With DFT (r2SCAN), we obtain for RbCaSbI6 (No. 149) (under biaxial strain of -0.75% in the (0001) plane) a lowest optical-branch frequency at the BZ center (negative for an imaginary mode) of 17.66 1/cm.
With DFT-PBEsol, we obtain for CsKTiF6 (No. 149) a bulk modulus of 17 GPa.
Calculations on Hf2ZnIn (No. 123) with DFT-PBEsol yield an enthalpy of formation of -0.2 eV atom⁻¹.
Calculations on Pb2As2STe4 (No. 160) with DFT (r2SCAN) yield a calculated energy band gap of 0.2 eV.
Calculations on Hf5Ta3V4 (No. 107) with DFT (r2SCAN) yield a density of 12.47 g/cc, a mean distance to the closest neighbouring atom of 2.783 Å, a unit cell dimension a of 4.563 Å, a c lattice constant of 20.97 Å, an average distance between Ta and its 14 nearest neighbours of 3.140 Å and an average distance between Hf and its 14 nearest neighbours of 3.109 Å.
With SevenNet-l3i5 (machine-learned potential), we obtain for V4GaSn (No. 123) an average volume per atom of 15 Å³ per atom.
With sX-LDA, we obtain for Rb2NaZrOF5 (No. 107) an average volume per atom of 15 Å³ per atom.
Calculations on KHg2GaSe4 (No. 82) with DFT (r2SCAN) yield an enthalpy of formation of -0.6 eV atom⁻¹.
With DFT (r2SCAN), we obtain for Sr2Bi2Se7 (No. 74) an enthalpy of formation of -0.9 eV atom⁻¹.
With optB86b-vdW, we obtain for Ta2NbN3 (No. 38) an enthalpy of formation of -1.3 eV atom⁻¹.
With DFT (r2SCAN), we obtain for Ag3CuCl4 (No. 121) a calculated smallest direct gap of 0.751 eV.
With DFT-PBEsol, we obtain for Nb2Ru (No. 139) an average volume per atom of 16 Å³ per atom.